## CaRhSn5 (P4/mmm, #123)
r2SCAN results
Bader volume averaged over Ca sites: 14.2 Å^3
Bader volume averaged over Rh sites: 20.7 Å^3
Bader volume averaged over Sn sites: 27.0 Å^3

## MgZr2Cu3 (P-3m1, #164)
r2SCAN results
largest on-site spin moment (sphere-integrated): 0.42 Bohr magnetons